DFT results

Formula  System  Functional  Remark  ¹⁷O quadrupolar coupling constant C_Q [MHz]  EFG tensor asymmetry
reduced-density amorphous InGaZnO4 (ρ = 5.53 g cm⁻³)  O atom (bonded to 2 In, 1 Ga and 1 Zn at 1.85 to 2.39 Å), defect-free, quenched sample 4  r2SCAN meta-GGA  such values missed their lab check; a learned potential made the glass  -3.33  0.66